Q: What does HSE06 ΔSCF on r2SCAN+rVV10 geometries give for a Mo atom (bonded to 6 C) of intact adsorbed Mo(CO)6 on HfO2(-111) (monoclinic, fluorinated, F coverage 18.3 nm⁻²) (coverage 0.76 per nm²) (remark: not checked against measurements; the surface is metastable, as it has a lower form; a bond of the surface opens; less sure for a transition metal in a compound)?
A: The core-level Mo 3d5/2 binding-energy shift (relative to Mo bonded to 6 C in gaseous hexacarbonylmolybdenum) is -0.08 eV.